Calculations on Ba2HgSbBi (space group Cmc21) (+0.75% biaxial strain in the (001) plane) with r²SCAN yield a strain energy of 0.629 meV/atom and a direction-averaged in-plane stress σ_ip (positive for tension) of 0.383 GPa.